When the reaction ZrBr2* + F* + HBr(g) → ZrBr3* + HF(g) at a top Zr atom (originally bonded to already come out onto the surface, 6.4 Å from its site, and has 6 F) on fluorinated m-ZrO2(-111), F areal density 18.0 × 10¹⁴ cm⁻² (restructured surface, 1.33 nm² supercell) is calculated with ωB97M-V//r2SCAN+rVV10 (remark: not checked against measurements; a state may be metastable; the surface has many rebuilt forms, and lower ones may exist; the surface is metastable, as it has a lower form), the ΔE of ligand uptake is 0.27 eV. When interstitial Co in monoclinic HfO2 in P21/c (in its lowest form at each charge) is calculated with HSE06 hybrid DFT (remark: not checked against measurements), the triple donor level (3+/2+) above Ev is 1.05 eV, the pressure coefficient of the energy separation from the VBM up to the (+3/+2) level is -12 meV/GPa and the pressure coefficient of the depth of the (+3/+2) charge transition level below the conduction band edge is 12 meV/GPa. We ran r2SCAN meta-GGA on a free-standing 0.93 nm diameter [110] nanowire of NbP in I41md (20 atoms per repeat, as Nb10P10) (remark: partly reconstructed from the ideal cut; magnetic here, unlike the bulk, perhaps spuriously; functionals differ widely on its moments; another spin state competes) and found that its g(EF), electronic density of states per atom at the Fermi level is 0.621 states/(eV atom). We ran r2SCAN with semicore states on a Zn atom (bonded to 4 O at 1.97 to 2.03 Å) in amorphous mixed oxide of indium, gallium and zinc in the atomic proportions 2:1:2 (quenched structure 2, no defects) (remark: such values missed their lab check; a learned potential made the glass) and found that its ⁶⁷Zn quadrupolar coupling constant C_Q is 13.3 MHz. We ran r2SCAN+rVV10//rev-vdW-DF2 on CH3NHCH adsorbed on the Rh(111) surface (remark: the same calculation in rev-vdW-DF2 missed its lab check; the slab's lower magnetic state isn't used) and found that its reaction energy to form it from the gases CH4, NH3 and H2 is 1.33 eV. We ran a collision-limit estimate on PBE0-D3(BJ) with Lindemann falloff on the gas-phase reaction PtCl2(CO)2 → PtCl(CO)2 + Cl (remark: not checked against measurements) and found that its log k upper limit (base 10, k in s⁻¹) at 300 °C and 100 Pa N2 is -11.6. When anatase TiO2 with 2 Al for Ti and 1 O vacancy in 8 formula units (lowest arrangement found, (101) film at -2% biaxial strain, space group P1, the ideal anatase cell's axes) is calculated with DFT-LDA (remark: the same calculation in r2SCAN+rVV10 missed its lab check; the anatase cell is partly reconstructed; functionals give different space groups; for one orientation of the dopants; r2SCAN+rVV10 missed a lab check of how strain shifts anatase's soft mode), the ω_soft (E ∥ a) is 583 1/cm, the soft TO mode frequency for E ∥ b is 129 1/cm, the soft-mode frequency (E ∥ c) is 349 1/cm, the soft-mode dielectric strength normalised to the sum over all polar phonons (E ∥ a) is 0.18, the ratio of the soft-mode dielectric strength to the ionic permittivity along b is 0.11 and the proportion of the ionic dielectric response along c arising from the soft phonon is 0.14. When an In atom (neighbours O at 2.11, 2.19, 2.21, 2.24, 2.28, 2.50 and 2.53 Å; nearest metal In at 3.10 Å; 5.0 Å from the defect) at an O vacancy holding two H (charge +1; as H2; the missing O was bonded to 1 In and 2 Ga; nearest metals Ga at 1.8 Å, In at 2.1 Å, Ga at 3.0 Å, Ga at 3.0 Å and Ga at 3.2 Å) in amorphous In-Ga-O with In:Ga = 1:1 is calculated with LAK on r2SCAN geometries (remark: not checked against measurements; a learned potential made the glass; it may ionize in a larger cell; the isotropic part lacks core polarization; this form is never the stable one in HSE06), the A_iso(¹¹⁵In) is 153 MHz, the principal hyperfine parameter Aii of ¹¹⁵In (smallest in magnitude) is 151 MHz, the ¹¹⁵In HFCC (intermediate-magnitude principal component) is 152 MHz and the ¹¹⁵In hyperfine coupling tensor principal component (largest in magnitude) is 157 MHz. When an O atom (bonded to 3 In and 1 Zn; to 2 In and 2 Zn without the defect; 2.06 Å from the defect) at an O vacancy holding one H (charge -1; as H on metal; the missing O was bonded to 1 In, 1 Ga and 1 Zn; nearest metals Ga at 1.6 Å, In at 2.2 Å, Zn at 2.9 Å, In at 3.3 Å and In at 3.5 Å) in amorphous mixed oxide of indium, gallium and zinc in the atomic proportions 5:1:6 is calculated with LAK on r2SCAN geometries (remark: such values missed their lab check; a learned potential made the glass; it may ionize in a larger cell; metals trap two of the electrons, and in HSE06 such forms are almost never as stable as charge +1), the ¹⁷O quadrupolar coupling constant C_Q is -1.46 MHz. When titanium at the coincidence-lattice interface between Ru(0001) and the Si-terminated (111) face of cubic 3C-SiC (area per solute 0.76 nm², supercell with 4:3 surface cells, rotation angle 30°, in-plane strains in SiC of 1.4% and 1.4%) is calculated with DFT (PBEsol) (remark: the same calculation in r2SCAN missed its lab check; an idealized interface, with no sites tried inside the SiC; a lower, rearranged form on a fracture surface isn't counted; includes a transfer of charge that parted faces wouldn't have), the ΔW_sep per solute atom (Rice-Wang), solute on the SiC fracture surface, negative for embrittlement is 1.58 eV. When a pair made of substitutional Mg on the Zn site and substitutional F on the O site (MgZn–FO) in InGaZnO4 in P2/m (Ga and Zn ordered in rows, charge +1, on the O site with 1 Zn at 1.98 Å and 3 In at 2.15 to 2.17 Å, atom: O with 2 Ga at 1.89 Å, 1 Mg at 1.95 Å and 1 Zn at 2.40 Å, 2.0 Å from the defect) is calculated with r2SCAN meta-GGA, the ground-state partial charge on oxygen from Bader analysis is -1.37 e and the change in O Bader charge relative to the perfect crystal is -0.07 e. When one Kr atom in amorphous SiOCN with 11% H (modelled as Si40O40N18C10H14) (at one cell's bottleneck, in a ring of 11 Si, 2 C, 2 N and 7 O atoms, centred 2.29 Å from the nearest atom of the undisturbed glass, closest contact Kr to H 2.47 Å) is calculated with r2SCAN+rVV10 (remark: the glass is a bond-switching model), the jump length across the barrier is 8.0 angstrom, the largest net host-atom displacement for the hop across the barrier is 0.1 angstrom, the ETS − E(shallower site) for that single hop at coarser settings is 0.84 eV and the hopping barrier for that one jump from its deeper minimum, using coarser settings is 0.85 eV. When PH3* on Al-terminated RuAl(100) is calculated with optB88-vdW//rev-vdW-DF2 (remark: the same calculation in rev-vdW-DF2 missed its lab check), the adsorption energy E_ads (negative = bound) is -0.62 eV. We ran rev-vdW-DF2//r2SCAN+rVV10 on the reaction Mg* + 2 F* + TMEDA(g) → Mg vacancy + MgF2(TMEDA)(g) (TMEDA = tetramethylethylenediamine) at a top Mg atom (originally bonded to 5 F) on MgF2 (110) (A = 1.58 nm² per surface cell) (remark: not checked against measurements) and found that its overall reaction energy per removed atom is 3.36 eV. When the SiHCl2 + HCl abstraction channel of the gas-phase Cl + SiH2Cl2 reaction is calculated with ωB97M-V//ωB97X-D3(BJ), the H(products) − H(reactants) at 298 K is -45.3 kJ mol⁻¹, the molar Gibbs energy change on reaction at 100 °C and a pressure of 1 bar is -57.1 kJ mol⁻¹, the molar Gibbs energy change on reaction at 200 °C and a pressure of 1 bar is -60.2 kJ mol⁻¹, the molar Gibbs energy change on reaction at 300 °C and a pressure of 1 bar is -63.3 kJ mol⁻¹ and the molar Gibbs energy change on reaction at 400 °C and a pressure of 1 bar is -66.3 kJ mol⁻¹. When one Sc atom on substrate-free graphene with a complex of one C vacancy and 3 N substitutionals on its rim sites is calculated with RPBE on r2SCAN+rVV10 geometries (remark: the same calculation in r2SCAN+rVV10 missed its lab check; an electronic state is unsure), the adsorption energy at the most stable site, relative to the isolated atom (positive = bound) is 5.40 eV and the energy relative to an adatom on the pristine sheet at its deepest site is -4.54 eV. We ran HSE06 on r2SCAN geometries on an O atom (bonded to 2 In and 2 Zn at 1.97 to 2.28 Å) (the lower in coupling of 2 such) in amorphous In-Zn-O with In:Zn = 1:1 (quenched structure 1, no defects) (remark: such values missed their lab check; a learned potential made the glass) and found that its ¹⁷O quadrupolar coupling constant C_Q is -1.55 MHz. When a suspended 0.44 nm diameter [2-1-10]-oriented nanowire of Os in P63/mmc (3 atoms per period) is calculated with r2SCAN meta-GGA (remark: magnetic here, unlike the bulk, perhaps spuriously), the mean change in bond length after relaxation, relative to the as-cut structure is -5.7 % and the maximum internuclear distance across the wire is 2.4 angstrom. We ran DFT-LDA on a TiO2/HfO2 superlattice (rutile phase, (100) stacking) (alternating slabs of 1 and 3 cation planes, no applied stress, P2, directions indexed on the ideal rutile cell) (remark: not checked against measurements; undoped rutile TiO2 comes out much too soft) and found that its average polar displacement of Ti along a is 0.000 angstrom, its average polar displacement of Ti along b is 0.000 angstrom, its average polar shift of Ti in the c direction is 0.248 angstrom and its point-charge polarization with formal ionic charges is 11.9 μC/cm2. When the reaction SiH3CH3(g) → SiH2CH3* + H* (dissociative adsorption) at the two atoms of one dimer (bare Si and bare Si) on bare Si(001)-2×1 surface with one C atom occupying the closest equivalent top-layer position that has no bond to the site (lateral cell area of 2.36 nm²) is calculated with RPBE//r2SCAN+rVV10 (remark: not checked against measurements), the reactant adsorption energy (negative if bound) is -0.05 eV and the product energy referenced to the separated reactants is -1.71 eV. When atomic H adsorbed on Si-terminated CoSi2(111) precovered with 6.3 I per nm² (1.12 nm² cell) is calculated with rev-vdW-DF2 (remark: the layer rearranges into a lower form than its reference), the shortest interfacial H–Co bond, adsorbate H to surface Co is 1.55 angstrom and the shortest interfacial H–Si bond, adsorbate H to surface Si is 1.81 angstrom. We ran PBE0-D3(BJ) on the gas-phase reaction B(OSiMe3)3 → B(OSiMe3)2 + OSiMe3 and found that its d(B-O) to the leaving ligand in the reactant is 1.364 angstrom, its overall Wiberg-Mayer bond order between the leaving ligand and the rest of the complex is 1.07, its relaxed force constant of the bond that breaks is 586 N/m, its net Bader charge on the leaving group in the reactant is -0.80 e and its De (frozen fragment geometries) is 627 kJ mol⁻¹. We ran r2SCAN+rVV10 on wurtzite Al0.67Sc0.33N with La on 4.17% of the cation sites (stress-free, one quasi-random Al30Sc16La2N48 cell, uniform polarization reversal through the layered hexagonal structure) (remark: not checked against measurements) and found that its ferroelectric switching energy barrier is 131.0 meV per formula unit, its total energy change on polarization reversal with the dopant configuration frozen is 6.4 meV per formula unit and its Ps = ΔP/2 along the c axis is 107.5 μC/cm2. We ran PBEsol ΔSCF on r2SCAN+rVV10 geometries on a C atom (bonded to 3 H and N; one of 4 alike) of intact adsorbed Hf(NEtMe)4 on bare monoclinic-phase ZrO2 (-111) substrate (adsorption density 0.75 nm⁻²) (remark: its lab check passed, but had no case like this) and found that its BE(C 1s) relative to E_vac of the surface prior to adsorption (single-line experimental calibration) is 289.95 eV. We ran PBEsol on HSE06 geometries on Fe on Si's site in diamond cubic Si in Fd-3m (charge +1, spin 3/2, about Cs symmetry, nucleus: Si with 3 Si at 2.33 to 2.37 Å and 1 Fe at 2.36 Å, 2.36 Å from the atom with the most spin) (remark: not fully relaxed; another electronic state than HSE06's; may be spin-contaminated; not a gapped ground state in this method; sensitive to the k-mesh; the isotropic part lacks core polarization) and found that its ²⁹Si isotropic hyperfine coupling constant is -2.11 MHz and its axial spin-dipolar term b of the ²⁹Si A-tensor (A∥ = a_iso + 2b) is -4.48 MHz. When the decomposition SiF3* → SiF2* + F* over Si-terminated IrSi(011), indexed with b < a < c is calculated with r2SCAN+rVV10//rev-vdW-DF2 (remark: the same calculation in rev-vdW-DF2 missed its lab check), the activation energy from the adsorbed reactant is 0.16 eV. We ran rev-vdW-DF2 on MoOBr* on Si-terminated Mo3Si(110) and found that its shortest interfacial Mo–Si bond, adsorbate Mo to surface Si is 2.46 angstrom, its nearest-neighbour distance from adsorbate Mo to surface Mo is 2.69 angstrom, its shortest interfacial O–Si bond, adsorbate O to surface Si is 1.74 angstrom, its shortest interfacial O–Mo bond, adsorbate O to surface Mo is 2.24 angstrom, its Mo–Br bond length in the adsorbate is 2.44 angstrom and its Mo–O bond length in the adsorbate is 2.01 angstrom. We ran ωB97M-V without VV10//ωB97X-D3(BJ) on gaseous PtS2 (name: platinum disulfide) (remark: not checked against measurements; spin-contaminated) and found that its mean static electronic polarisability is 13.1 Å³. When a single Ru adatom on C-covered Co(0001) (θ_C = 0.25 ML) is calculated with RPBE (remark: the same calculation in r2SCAN+rVV10 missed its lab check on metal adatoms; the adatom is metastable, as it's lower once it enters or rearranges the surface; the added element's arrangement is assumed), the energy change on adsorbing an isolated atom on the surface (negative if bound) is -5.691 eV. When substitutional C on the N site (CN) in ScAl7N8 in Cm (ordered alloy, 4b site with 3 Al and 1 Sc nearest neighbors at an average distance of 1.91 Å) is calculated with r2SCAN with HSE06 band edges (remark: a further charge may be stable; a charge may not be stable; the carriers may be the host's own; this method missed its lab check), the max. stable charge state q is 5 e. When the aqueous cleavage of the Si-C bond of Si(OH)3-CH=CH2 (a cluster model of a low-k film, as made or after a plasma) by F⁻ (with 3 extra explicit water molecules and 1 M etchant, via an associative route) is calculated with ωB97M-V/SMD//B3LYP-D4 (remark: this method missed its lab check), the Gibbs free energy of activation ΔG‡ at 25 °C for the greatest climb from the reactants or any previously reached minimum is 141.2 kJ mol⁻¹, the log10(k_Eyring/s⁻¹) per bond at 25 °C with 1 mol/L etchant is -11.9 and the log10 k_Eyring (second order, per bond, k in L mol⁻¹ s⁻¹, dilute limit, 25 °C) is -11.9. When the reaction OH* + PhSH → SPh* + H2O (PhSH = benzenethiol) on amorphous Al2O3 surface bearing 7.2 OH groups per nm² (cell footprint 1.11 nm², gas pressure set to 10 Pa) is calculated with transition-state theory on optB88-vdW//r2SCAN+rVV10 (remark: r2SCAN+rVV10 missed its lab check on sticking probabilities; a lower path may exist; one patch of a glass that a learned potential made; the slab has a lower form), the Arrhenius activation energy of the reaction from the adsorbed state at 250 °C is 0.88 eV, the log10(k/s⁻¹) from the adsorbed state at 250 °C is 2.7, the log10(k_rev/s⁻¹) at 250 °C is 11.3 and the base-10 logarithm of the reactive sticking coefficient, 250 °C is -4.6.